Simulation summary

Within r2SCAN meta-GGA, BiO₄Sc [I4₁md] is found to have an ε∞ (r2SCAN) of 5.51.